{"compound": "VW3Pd2", "space_group": "P4mm, no. 99", "method": "DFT-PBEsol", "density ρ [g cm⁻³]": 15.21, "mean NN distance [Å]": 2.656, "average distance from V to its 8 nearest neighbors [Å]": 2.677, "average distance from W to its 8 nearest neighbors [Å]": 2.680}
{"compound": "Zr2VCo2Cu", "space_group": "C2/m, no. 12", "method": "DFT-r2SCAN", "density ρ [g cm⁻³]": 7.926, "mean NN distance [Å]": 2.550, "lattice parameter a [Å]": 8.171, "unit-cell edge length b [Å]": 5.082, "unit-cell edge length c [Å]": 5.066, "conventional-cell β [°]": 124.3}
{"compound": "V3Si4Ge2", "space_group": "C2, no. 5", "method": "DFT-r2SCAN", "density ρ [g cm⁻³]": 5.768, "mean NN distance [Å]": 2.493, "lattice parameter a [Å]": 4.613, "unit-cell edge length b [Å]": 7.999, "unit-cell edge length c [Å]": 6.405, "conventional-cell β [°]": 90.03}
{"compound": "CaPdPtAu4", "space_group": "I-4m2, no. 119", "method": "DFT-r2SCAN", "density ρ [g cm⁻³]": 14.46, "mean NN distance [Å]": 2.785, "lattice parameter a [Å]": 6.911, "unit-cell edge length c [Å]": 5.430, "average distance from Pd to its 10 nearest neighbors [Å]": 2.811, "average distance from Pt to its 10 nearest neighbors [Å]": 2.811}
{"compound": "Ba2SrMnS4O2", "space_group": "I4/mmm, no. 139", "method": "DFT-PBEsol", "density ρ [g cm⁻³]": 4.368, "mean NN distance [Å]": 2.358, "lattice parameter a [Å]": 7.277, "unit-cell edge length c [Å]": 8.291, "average distance between each O atom and its closest neighbour [Å]": 1.665, "average distance between each S atom and its closest neighbour [Å]": 2.372}
{"compound": "NbV3Mo2Al2", "space_group": "C2, no. 5", "method": "DFT-r2SCAN", "density ρ [g cm⁻³]": 6.903, "mean NN distance [Å]": 2.514, "lattice parameter a [Å]": 6.932, "unit-cell edge length b [Å]": 6.968, "unit-cell edge length c [Å]": 4.897, "conventional-cell β [°]": 90.76}
{"compound": "BeZnSnGeP4", "space_group": "I-4, no. 82", "method": "DFT-PBEsol", "density ρ [g cm⁻³]": 4.094, "mean NN distance [Å]": 2.272, "lattice parameter a [Å]": 5.385, "unit-cell edge length c [Å]": 10.90, "average distance from Be to its 4 nearest neighbors [Å]": 2.198, "average distance from Zn to its 4 nearest neighbors [Å]": 2.333}
{"compound": "ordered ScNbFeSi1.5Ge0.5", "space_group": "Cm, no. 8", "method": "DFT-r2SCAN", "density ρ [g cm⁻³]": 5.872, "mean NN distance [Å]": 2.416, "lattice parameter a [Å]": 9.914, "unit-cell edge length b [Å]": 3.798, "unit-cell edge length c [Å]": 9.243, "conventional-cell β [°]": 117.8}
{"compound": "Ru4Co3NiAl8", "space_group": "I4/mmm, no. 139", "method": "DFT-r2SCAN", "density ρ [g cm⁻³]": 7.164, "mean NN distance [Å]": 2.510, "lattice parameter a [Å]": 8.178, "unit-cell edge length c [Å]": 5.931, "average distance from Co to its 8 nearest neighbors [Å]": 2.516, "average distance from Ni to its 8 nearest neighbors [Å]": 2.554}
{"compound": "Ta5Mn", "space_group": "Cmmm, no. 65", "method": "DFT-r2SCAN", "density ρ [g cm⁻³]": 15.79, "mean NN distance [Å]": 2.725, "lattice parameter a [Å]": 4.619, "unit-cell edge length b [Å]": 13.60, "unit-cell edge length c [Å]": 3.214, "average distance from Ta to its 8 nearest neighbors [Å]": 2.813}
{"compound": "Cd8MgSnS2Te4Se4", "space_group": "P2/m, no. 10", "method": "DFT-r2SCAN", "density ρ [g cm⁻³]": 6.487, "mean NN distance [Å]": 2.801, "lattice parameter a [Å]": 9.219, "unit-cell edge length b [Å]": 5.810, "unit-cell edge length c [Å]": 9.238, "conventional-cell β [°]": 90.79}
{"compound": "ordered Hf0.5Zr1.5Se3", "space_group": "R3, no. 146", "method": "DFT-r2SCAN", "density ρ [g cm⁻³]": 6.514, "mean NN distance [Å]": 2.711, "lattice parameter a [Å]": 6.530, "unit-cell edge length c [Å]": 19.18, "average distance from Hf to its 6 nearest neighbors [Å]": 2.707, "average distance from Zr to its 6 nearest neighbors [Å]": 2.722}
{"compound": "ordered Sn0.5Si0.5AsS", "space_group": "P1, no. 1", "method": "HSE06+D3", "density ρ [g cm⁻³]": 3.826, "mean NN distance [Å]": 2.282, "average distance from Si to its 4 nearest neighbors [Å]": 2.279, "average distance from Sn to its 4 nearest neighbors [Å]": 2.531}
{"compound": "ordered Cs0.5K0.5Au", "space_group": "P4/mmm, no. 123", "method": "DFT-r2SCAN", "density ρ [g cm⁻³]": 6.670, "mean NN distance [Å]": 3.577, "average distance from Cs to its 8 nearest neighbors [Å]": 3.577, "average distance from K to its 8 nearest neighbors [Å]": 3.577}
{"compound": "ZrSc7Si", "space_group": "Fmm2, no. 42", "method": "DFT-r2SCAN", "density ρ [g cm⁻³]": 3.547, "mean NN distance [Å]": 3.056, "lattice parameter a [Å]": 4.218, "unit-cell edge length b [Å]": 14.02, "unit-cell edge length c [Å]": 13.75, "average distance from Sc to its 12 nearest neighbors [Å]": 3.200}
{"compound": "Sr4InAu3N4", "space_group": "I4mm, no. 107", "method": "DFT-r2SCAN", "density ρ [g cm⁻³]": 8.020, "mean NN distance [Å]": 2.242, "lattice parameter a [Å]": 5.319, "unit-cell edge length c [Å]": 16.28, "average distance between each In atom and its closest neighbour [Å]": 2.070, "average distance between each Au atom and its closest neighbour [Å]": 2.072}
{"compound": "Co4Cu3NiP4", "space_group": "I-42m, no. 121", "method": "DFT-r2SCAN", "density ρ [g cm⁻³]": 7.561, "mean NN distance [Å]": 2.186, "lattice parameter a [Å]": 4.740, "unit-cell edge length c [Å]": 11.90, "average distance from Ni to its 8 nearest neighbors [Å]": 2.340, "average distance from Cu to its 8 nearest neighbors [Å]": 2.373}
{"compound": "ordered Cs1.5K0.5TeCl4I2", "space_group": "P-4m2, no. 115", "method": "DFT-r2SCAN", "density ρ [g cm⁻³]": 3.696, "mean NN distance [Å]": 2.934, "lattice parameter a [Å]": 7.903, "unit-cell edge length c [Å]": 10.68, "average distance from Cs to its 12 nearest neighbors [Å]": 3.908, "average distance from K to its 12 nearest neighbors [Å]": 3.881}
{"compound": "ZrIrSn", "space_group": "Pnma, no. 62", "method": "DFT-r2SCAN", "density ρ [g cm⁻³]": 11.33, "mean NN distance [Å]": 2.733, "lattice parameter a [Å]": 6.993, "unit-cell edge length b [Å]": 4.288, "unit-cell edge length c [Å]": 7.864, "average distance from Zr to its 8 nearest neighbors [Å]": 2.960}
{"compound": "Ag6SnSb", "space_group": "Pmm2, no. 25", "method": "DFT-r2SCAN", "density ρ [g cm⁻³]": 9.625, "mean NN distance [Å]": 2.952, "average distance from Sn to its 12 nearest neighbors [Å]": 3.001, "average distance from Sb to its 12 nearest neighbors [Å]": 3.021}
{"compound": "BaSr2Mg2As4", "space_group": "C2/m, no. 12", "method": "DFT-r2SCAN", "density ρ [g cm⁻³]": 4.396, "mean NN distance [Å]": 2.818, "lattice parameter a [Å]": 16.76, "unit-cell edge length b [Å]": 4.415, "unit-cell edge length c [Å]": 7.340, "conventional-cell β [°]": 113.2}
{"compound": "MgYScPd3", "space_group": "I4/mmm, no. 139", "method": "DFT-r2SCAN", "density ρ [g cm⁻³]": 7.158, "mean NN distance [Å]": 2.862, "lattice parameter a [Å]": 4.752, "unit-cell edge length c [Å]": 19.62, "average distance from Sc to its 14 nearest neighbors [Å]": 3.101, "average distance from Y to its 14 nearest neighbors [Å]": 3.105}
{"compound": "Co2Pd5AuNi6", "space_group": "C2", "method": "DFT-PBEsol", "density ρ [g cm⁻³]": 11.36, "mean NN distance [Å]": 2.486, "lattice parameter a [Å]": 4.408, "unit-cell edge length b [Å]": 18.80, "unit-cell edge length c [Å]": 4.408, "conventional-cell β [°]": 106.2}
{"compound": "vanadium dioxide", "space_group": "Pbca, no. 61", "method": "DFT-r2SCAN", "density ρ [g cm⁻³]": 4.510, "mean NN distance [Å]": 1.790, "lattice parameter a [Å]": 5.089, "unit-cell edge length b [Å]": 9.042, "unit-cell edge length c [Å]": 5.309, "average distance from V to its 6 nearest neighbors [Å]": 1.932, "experiment": "VO2 (P21/c): density = 4.65 g/cm³"}
{"compound": "LaCe5CoSn2", "space_group": "Amm2", "method": "DFT-PBEsol", "density ρ [g cm⁻³]": 8.301, "mean NN distance [Å]": 2.955, "lattice parameter a [Å]": 3.523, "unit-cell edge length b [Å]": 14.66, "unit-cell edge length c [Å]": 8.800, "average distance from La to its 2 nearest neighbors [Å]": 2.870}
{"compound": "Ti2Cu3NiAl2", "space_group": "Pn-3m", "method": "DFT-r2SCAN", "density ρ [g cm⁻³]": 6.301, "mean NN distance [Å]": 2.575, "lattice parameter a [Å]": 5.947, "average distance from Cu to its 8 nearest neighbors [Å]": 2.575, "average distance from Ni to its 8 nearest neighbors [Å]": 2.575}
{"compound": "Ta8Rh2GaSn", "space_group": "P422", "method": "DFT-r2SCAN", "density ρ [g cm⁻³]": 14.51, "mean NN distance [Å]": 2.633, "lattice parameter a [Å]": 6.370, "unit-cell edge length c [Å]": 5.194, "average distance from Ga to its 10 nearest neighbors [Å]": 2.641, "average distance from Sn to its 10 nearest neighbors [Å]": 2.781}
{"compound": "Pd2Cu7Al3", "space_group": "Imm2, no. 44", "method": "DFT-PBEsol", "density ρ [g cm⁻³]": 8.160, "mean NN distance [Å]": 2.553, "lattice parameter a [Å]": 3.705, "unit-cell edge length b [Å]": 11.25, "unit-cell edge length c [Å]": 7.213, "average distance from Al to its 12 nearest neighbors [Å]": 2.608}
{"compound": "Ti4AgAu3Zn8", "space_group": "I4/mmm, no. 139", "method": "DFT-PBEsol", "density ρ [g cm⁻³]": 9.616, "mean NN distance [Å]": 2.763, "lattice parameter a [Å]": 7.848, "unit-cell edge length c [Å]": 7.926, "average distance from Au to its 12 nearest neighbors [Å]": 2.784, "average distance from Ag to its 12 nearest neighbors [Å]": 2.783}
{"compound": "In3Au6Bi2Sb", "space_group": "Cm, no. 8", "method": "DFT-r2SCAN", "density ρ [g cm⁻³]": 11.89, "mean NN distance [Å]": 2.820, "lattice parameter a [Å]": 7.167, "unit-cell edge length b [Å]": 12.33, "unit-cell edge length c [Å]": 6.969, "conventional-cell β [°]": 110.4}
{"compound": "Ta4MoRuC2N4", "space_group": "Cm", "method": "DFT-r2SCAN", "density ρ [g cm⁻³]": 12.00, "mean NN distance [Å]": 2.045, "lattice parameter a [Å]": 10.23, "unit-cell edge length b [Å]": 5.813, "unit-cell edge length c [Å]": 5.380, "conventional-cell β [°]": 120.0}
{"compound": "Ti4CrWGa4", "space_group": "P4/m", "method": "DFT-r2SCAN", "density ρ [g cm⁻³]": 7.391, "mean NN distance [Å]": 2.557, "lattice parameter a [Å]": 6.791, "unit-cell edge length c [Å]": 3.440, "average distance from Cr to its 4 nearest neighbors [Å]": 2.589, "average distance from W to its 4 nearest neighbors [Å]": 2.747}